* La3ZnGa2 (P4/mmm): r²SCAN ΔHf -0.53 eV atom⁻¹
* TiNbGe (P4/nmm): HSE (remark: doubtful: it includes the strain energy of another functional's geometry) ΔHf -0.58 eV atom⁻¹
* InCu2Sb (Pmmm): SevenNet-l3i5 (machine-learned potential) (remark: doubtful: it relaxed to a cell whose proportions differ from the given one's by over 8%) ΔHf 0.16 eV atom⁻¹
* Mg3Au2Cu (Cmmm): HSE ΔHf -0.43 eV atom⁻¹
* LuZr3 (P4/mmm): vdW-DF-cx ΔHf 0.07 eV atom⁻¹
* Mo2W3N5 (P-6m2): HSE (remark: doubtful: it includes the strain energy of another functional's geometry) ΔHf -0.12 eV atom⁻¹
* HfV3C4 (Pmm2): PET-OMat-S (machine-learned potential) ΔHf 0.00 eV atom⁻¹
* NaCd2AlS4 (I-42m): HSE ΔHf -1.07 eV atom⁻¹